Computed values

[r²SCAN] CoAl₃O₆ (space group #146), (0001)-oriented surface, spin-restricted (remark: may be polar): surface energy per unit area = 2.16 J/m^2